HSE06 on r²SCAN geometries gives an H atom (of a hydroxyl; nearest O at 0.989 and 1.84 Å; its O has In at 2.23 Å (which has 6 O), In at 2.25 Å (6 O), In at 2.36 Å (6 O)) at interstitial H (charge +1; as a hydroxyl; nearest metals In at 2.6 Å, In at 2.7 Å, In at 2.8 Å, In at 2.9 Å and In at 3.0 Å) in amorphous In-Ga mixed oxide with a molar In-to-Ga ratio of 3:1 (remark: such values missed their lab check, which had only other elements; a learned potential made the glass; includes a lasting rearrangement of the glass) a quadrupole coupling C_Q of ²H of 0.223 MHz and a field-gradient asymmetry η of 0.03.
transition-state theory on rev-vdW-DF2//r²SCAN+rVV10 predicts that the reaction iPrOH → OiPr* + H* (by O-H scission; iPrOH = isopropanol) on amorphous Al2O3 surface bearing 7.2 OH groups per nm² (1.11 nm² cell, gas at 10 Pa) (remark: this method missed its lab check on sticking probabilities; one patch of a glass that a learned potential made; the product can fall back, so it assumes a further step that takes 1 s; the product is barely a minimum; the slab has a lower form; with estimated vibrations) has a log10 of the net rate per site in s⁻¹, ignoring competing reactions (150 °C) of -7.3, a log10 of the net rate per site in s⁻¹, ignoring competing reactions (250 °C) of -8.6, a log10 of the net rate per site in s⁻¹, ignoring competing reactions (350 °C) of -9.4 and a log10 of the net rate per site in s⁻¹, ignoring competing reactions (450 °C) of -10.0.
DD-PBE0 on HSE06 geometries predicts that a nearest-neighbor Ge_In–N_O pair in c-In2O3 (charge +1, spin 1/2, on the In site with 6 O at a mean 2.18 Å, about C1 symmetry, nucleus: N with 1 Ge at 1.96 Å and 3 In at 2.21 to 2.50 Å, part of the defect and with the most spin) (remark: this charge is never the stable one) has an isotropic ¹⁴N hyperfine coupling a of 25.1 MHz, an axial ¹⁴N hyperfine coupling b (A∥ = a + 2b) of 37.1 MHz, a quadrupole coupling eQVzz/h of ¹⁴N of 4.79 MHz and a net spin on the atom (in its Voronoi cell) of 0.829 electrons.
optB88-vdW//rev-vdW-DF2 predicts that a single Rh adatom on Rh(111) with I preadsorbed at 4.0 × 10¹⁴ atoms/cm² (1.01 nm² cell) (remark: the same calculation in rev-vdW-DF2 missed its lab check on clean surfaces) has a formation energy (against Rh(s)) of 1.12 eV and a change in adsorption energy from the clean surface (positive if weaker) of -0.35 eV.
r²SCAN with semicore states gives an O atom (bonded to 3 In and 1 Zn at 2.13 to 2.16 Å) in amorphous In-Zn mixed oxide with a molar In-to-Zn ratio of 5:1 (defect-free, quenched sample 2) (remark: such values missed their lab check; a learned potential made the glass) a quadrupole coupling C_Q of ¹⁷O of 2.46 MHz.
LDA gives monoclinic (P21/c) Hf0.5Zr0.5O2 with Ca on 6.25% of the cation sites and compensating vacancies on 3.12% of the O sites (clamped to the polar phase's (111) plane at +2% biaxial strain, in its own lowest orientation, one quasi-random Hf15Zr15Ca2O62 cell) (remark: not checked against measurements) a shortest edge of the pseudocubic cell of 4.923 Å, a middle edge of the pseudocubic cell of 5.080 Å and a longest edge of the pseudocubic cell of 5.288 Å.
r²SCAN gives Li3Pd [Fm-3m] (r2SCAN structure) a product ρλ of resistivity and mean free path (constant mean free path) of 13.1 ×10⁻¹⁶ Ω m².
B3LYP-D4/C-PCM predicts that the second intermediate in the aqueous cleavage of the Ge-H bond of GeH(GeH3)(OH)-H (a cluster model of germanium) by F⁻ (3 further explicit waters, etchant at 1 mol/L, associative path; at this point: with the bond broken and a new group on the center) has a Ge-H distance (bond to the leaving group) of 3.454 Å, a Ge-F distance (new bond) of 1.827 Å and an angle between the new bond and the bond to the leaving group of 89 degrees.